* intermetallic Ta$_2$MoMn in P4/mmm, tetragonal, Ta-site vanadium, 1 out of 16: N12 mean density of states in a window of roughly ±0.4 eV centred on E$_F$ 0.664 states/eV per atom
* ordered V$_3$W$_{0.5}$Mo$_{0.5}$ in Amm2, orthorhombic, neutral vacancy on the Mo sublattice, 32-atom cell, chemical potentials of the pure elements: r2SCAN+SOC (remark: doubtful: it includes the strain energy of another functional's geometry) energy of formation 3.6 eV
* potassium sodium zinc oxide KNaZn$_3$O$_4$ in Cm, monoclinic, neutral Na-on-Zn antisite (site 2 of 3), 27-atom cell, chemical potentials of the pure elements: SevenNet-l3i5 (machine-learned potential) energy of formation 0.7 eV
* ScZrIn, (100) film, about 8 Å thick: r2SCAN WF 3.0 eV
* intermetallic Mg$_3$Y$_3$PdGa$_2$ in P31m, trigonal, Y-site La, 1 out of 9: r2SCAN a 7.351 Å, lattice constant c 4.338 Å, average distance from the dopant site to its 11 nearest neighbors 3.295 Å, lattice volume change on a per-atom basis 1.479 %
* La$_2$OSe$_2$ in Cmc2$_1$, orthorhombic: SevenNet-l3i5 (machine-learned potential) (remark: doubtful: it relaxed to a cell whose proportions differ from the given one's by over 8%; without LO-TO splitting) highest phonon wavenumber at q = 0 (without LO–TO splitting) 319 cm⁻¹
* intermetallic CaMg$_4$Ir in Pmma, orthorhombic, neutral Ca-on-Ir antisite, cell size N$_{atoms}$ = 24: HISS mean density of states in a window of roughly ±0.4 eV centred on E$_F$ 0.452 states/eV per atom
* BaIr2PdGa4 in R-3m, neutral Pd vacancy, 32-atom cell, from the pure elements: SG4 (remark: doubtful: it includes the strain energy of another functional's geometry) energy of formation 1.2 eV
* GaIn$_5$P$_5$As in Pmm2, orthorhombic, neutral vacancy on the In sublattice (site 3 of 5), cell size N$_{atoms}$ = 24: r2SCAN net magnetic moment of the simulation cell (spin only) 1.075 Bohr magnetons, largest single-site spin moment (m$_{max}$) 0.130 Bohr magnetons
* B$_3$P$_2$As in Pmm2, orthorhombic, neutral vacancy on the B sublattice (site 3 of 4), cell size N$_{atoms}$ = 24: r2SCAN average outward relaxation of the first-neighbor shell around the defect 0.041 Å, largest displacement of a host atom 0.072 Å
* ordered Cd$_{0.6}$Zn$_{0.4}$S(100) surface in C2, monoclinic, t$_{film}$ = 4.5 Å: HSE06 theoretical bandgap 3.1 eV
* zirconium titanium tungsten carbide ZrTi$_2$WC$_4$ in C2/m, monoclinic: TPSS (remark: doubtful: it includes the strain energy of another functional's geometry) formation enthalpy -0.8 eV/atom